Simulation summary

crystal; method; C-H separation at the saddle point for the dissociating bond [Å]; magnitude of the imaginary frequency at the transition state in the rigid-slab approximation [cm⁻¹]; Q_ads^TS (Bader, net) [e]; ZPE correction to Ea,fwd [eV]
cyclo[CCHCH(O)CHCHCH]* → cyclo[CCCH(O)CHCHCH]* + H* on Rh(211); rev-vdW-DF2; 1.54; 761; -0.81; -0.12
decomposition of surface-bound CH2CC to surface-bound CHCC and hydrogen adatom on Mo(321); rev-vdW-DF2; 1.57; 886; -1.67; -0.14